DFT results

PBE+D3 gives potassium hexabromoselenate [Fm-3m, No. 225] (pressure: 3 GPa) a computed minimum direct energy gap of 1.796 eV.